Simulation summary

| Compound | Space group | Theory | Result |
|---|---|---|---|
| GdAlF6 | Fm-3m | GGA-PBEsol | volume per atom 16.2 Å3/atom |
| Mg-Hf-Pd compound MgHfPd2 | No. 194 | r2SCAN+SOC | density of states N(E) averaged over approximately EF ± 0.4 eV 0.561 states/eV per atom |